Calculated properties

Pd2Pt2Ni4Si3Ge (space group Pm); DFT (PBEsol); formation energy: -0.66 eV/atom
Pb4SnSSe4(010) (space group C2/m, no. 12), film thickness 8.5 Å; optB88-vdW; electron affinity: 3.59 eV
HPbOI (space group Pnma), (010) surface, 4.2 Å film; sX-LDA; calculated smallest direct gap: 3.058 eV
Sr2NiCu3Si2 (space group P3m1, no. 156), Si_Cu[0] center (site 2 of 3), calculated in a cell of 32 atoms; DFT (r2SCAN); mean outward shift of the defect site's first shell of neighbours: -0.029 Å; largest shift of a host atom: 0.138 Å
CaInAlF6 (space group P312, no. 149); hybrid DFT (HSE06); lattice constant a: 5.592 Å; lattice constant c: 5.833 Å
LaRu2Ge2(100) (space group I4/mmm, no. 139), film thickness 6.4 Å; PBEsol+DMFT; largest lasting moment of a d shell in the paramagnet: 0.163 μB; largest instantaneous moment of a d shell: 1.499 μB; mass enhancement of the quasiparticles: 1.159
ZrWO4(110) (space group I41/amd, no. 141), film thickness 7.0 Å; hybrid DFT (HSE06); work function: 3.33 eV
strontium tin oxide (Sr2SnO4) (space group P42/ncm), Re replacing Sn, 1 of 4 replaced; r2SCAN+D3(BJ); net spin moment of the cell: 3 μB; largest spin moment on one atom: 1.668 μB